Simulation summary

According to SCAN+rVV10, trigonal Ba₃HfFe₂O₉ (P-3m1) has a calculated E_LUMO − E_HOMO of 0.000 eV.
According to r²SCAN+D3(BJ)-ATM, the V_As× defect (site 4 of 4) in monoclinic Ga₂Al₂PAs₃ (Cm) (32-atom cell) (remark: doubtful) has a M_tot per cell of 0.333 Bohr magnetons and a largest atomic spin magnetic moment of 0.045 Bohr magnetons.
According to DFT-PBEsol, monoclinic LaCrOSe₂ (C2/m) has an average DOS within approximately ±0.2 eV of the Fermi level of 0.087 states/eV per atom, a spin polarization near the Fermi level of 60.45 % and a largest atomic spin magnetic moment of 2.857 Bohr magnetons.
According to vdW-DF-C09, a (110) film of TiAg2Al (about 8 Å thick) has a largest atomic spin magnetic moment of 1.280 Bohr magnetons.
At the DFT-PBEsol level, the V_Sr× defect in trigonal SrAu₂AgZn₂ (P-3m1) (36-atom cell, from the pure elements) (remark: doubtful) shows an E_form of 3.49 eV.
According to LAK, monoclinic Li₂Pb₂S₃ (C2/m) has a calculated band-gap energy of 1.25 eV.
At the SevenNet-l3i5 (machine-learned potential) level, AcHO2 (P21) (remark: doubtful) shows a shear modulus (VRH average) of 34.33 GPa, a Hill-averaged Young's modulus of 87.98 GPa, a Poisson's ratio νH in the Hill approximation of 0.281, a vL (polycrystal) of 3.935 km s⁻¹, a transverse sound velocity vt of the polycrystalline aggregate of 2.171 km s⁻¹ and an elastic-constant Debye temperature TD of 293.2 K.
At the DFT-HSE06 level, the (1 1 0) tetragonal HfMoO₄ surface (I4₁/amd) (7.0 Å film) shows an E_vac − E_VBM of 4.78 eV.
According to DFT-PBEsol, the (1 0 1) tetragonal Sc₃Rh₂Pt surface (P4/mmm) (9.1 Å film) has a surface energy of 2.05 J m⁻².
According to DFT-HSE06, monoclinic ZrMoWO₈ (Cc) (remark: doubtful: it includes the strain energy of another functional's geometry) has a ΔE_mix vs. C2/c ZrMo₂O₈ and C2/c ZrW₂O₈ of 0.233 meV atom⁻¹.
According to r²SCAN+rVV10, rhombohedral NiPbF₆ (R-3) has a largest atomic spin magnetic moment of 1.745 Bohr magnetons.
At the DFT (LDA) level, the Ti_V defect (6-fold site) in monoclinic V₃Mo₃B₄ (C2) (1 in 9) shows an average DOS within approximately ±0.4 eV of the Fermi level of 0.453 states/eV per atom.